Computed values

gas-phase protolysis Rh(acac)(cod) + HCl → Rh(cod)Cl + Hacac, Hacac: acetylacetone (enol), acac: acetylacetonate, cod: 1,5-cyclooctadiene | ωB97X-D3(BJ) | interatomic distance R(Rh-Cl) of the newly created bond in the first product 2.27 Å | Mayer bond order (MBO) of the newly formed Rh–Cl bond in the first product 0.83 | charge on Rh in the first product from Hirshfeld population analysis 0.36 e | length of the new hydrogen–oxygen bond in the second reaction product 1.01 Å | Mayer bond order of the new H-O bond in the second product 0.86
gaseous RhCl(PF3)2 | PBE0-D3(BJ) | center-to-ligand Rh-Cl distance 2.242 Å | minimum centre–ligand Rh–P bond length 2.078 Å | max. Rh-P bond length in the coordination sphere of the central Rh 2.141 Å | intrinsic atomic orbital charge of the central Rh atom 0.01 e | Bader charge of the central Rh atom 0.11 e
gas-phase formation of Rh(SiHCl2)(CO)2 and HCl from RhCl(CO)2 and SiH2Cl2 by silylation | ωB97X-D3(BJ) | first reactant's reacting Rh–Cl bond length 2.24 Å | Mayer bond order of the reacting Rh-Cl bond in the first reactant 0.84 | Hirshfeld stockholder charge of the first reactant's rhodium atom 0.27 e | H–Si interatomic distance for the bond undergoing reaction in the second reactant 1.47 Å | MBO of the reacting H–Si bond in reactant 2 0.94